Calculated properties

Task: estimate the GGA-PBEsol result for RbSO2F (space group P21/m) (+2% biaxial strain in the (001) plane).
Answer: E_strained − E_unstrained 1.240 meV/atom and average in-plane normal stress (+ tensile, − compressive) 0.776 GPa